{"compound": "AlN(10-10), outermost Al atoms each bonded to one NH2, outermost N atoms each bonded to one H", "system": "reaction N-H* + N-Ta(NH2)4* → (N)2Ta(NH2)3* + NH3 (condensation; following N-H* + TaCl5 → N-TaCl4* + HCl and then N-TaCl4* + NH3 → N-TaCl3(NH2)* + HCl and then N-TaCl3(NH2)* + NH3 → N-TaCl2(NH2)2* + HCl and then N-TaCl2(NH2)2* + NH3 → N-TaCl(NH2)3* + HCl and then N-TaCl(NH2)3* + NH3 → N-Ta(NH2)4* + HCl; the grafted Ta is bonded to one N of the surface), 0.93 nm² supercell", "method": "r²SCAN+rVV10", "remark": "not checked against measurements; a surface group had already gained or lost an atom, unlike in the equation; the starting fragment isn't quite the equation's", "activation barrier relative to an intermediate [eV]": 0.54, "reverse activation energy from an intermediate [eV]": 0.52}
{"compound": "(10-10) surface of β-Si3N4 terminated by NH2 (4.5 nm⁻²) and NH (4.5 nm⁻²)", "system": "etch step (*N)3SiF + HCl(g) → (*N)2SiClF + *NH (HCl breaking the Si-N back bond), cell area 1.32 nm²", "method": "HSE06-D3(BJ)//r²SCAN+rVV10", "remark": "r2SCAN+rVV10 missed its lab check on barriers; a higher saddle may lie on the way; a proton is already shared or passed in the adsorbed state", "activation barrier relative to the adsorbed reactants [eV]": 2.24}